PBEsol ΔSCF on r2SCAN+rVV10 geometries run on bare Co(0001), surface Co atom (bonded to 9 Co, and to In of the adsorbate; level with the adsorbate-free surface's top heavy atom; one of 2 alike) beside the adsorbed product of the step InMe3 → InMe2* + Me*, coverage 1.19 per nm² (remark: its lab check passed, but had no case like this; the product may have lower forms; about the mean of a spin-split line) finished: Co 2p3/2 core-level shift with respect to the substrate line = -0.13 eV